Simulation summary

Within r2SCAN+SOC, Sn₄S₂SeTe (space group C2/m) (remark: doubtful: so small a gap may close between the k-points) is found to have a theoretical band gap Eg of 0.0 eV.

Within hybrid DFT (HSE06), CaRhNiSi2 (space group I-4m2) (-1.2% uniaxial strain along [110]) is found to have a theoretical band gap Eg of 0.0 eV.

AuNiIn (space group F4̄3m) (lattice parameters set to AuAgIn values) was studied in WC, where its theoretical band gap Eg equals 0.0 eV.

K₂GaH₅ (space group P4/mmm) (lattice parameters set to K₂AlH₅ values) was studied in MS2, where its theoretical band gap Eg equals 1.7 eV.

Hg₂Te₂Se₃S (space group Cm) ((001) biaxial strain, ε = +0.75%) was studied in r2SCAN+D3(BJ), where its theoretical band gap Eg equals 0.6 eV.

Within MN12-SX, Tl₂HgSiSe₄ (space group I4̄2m) is found to have a theoretical band gap Eg of 1.8 eV.

Within DFT (r2SCAN), Si₇C (space group Amm2) (lattice parameters set to Ge₇C values) is found to have a theoretical band gap Eg of 0.0 eV.

InAl₃P₄ (space group Pmm2) was studied in hybrid DFT (HSE06), where its theoretical band gap Eg equals 2.2 eV.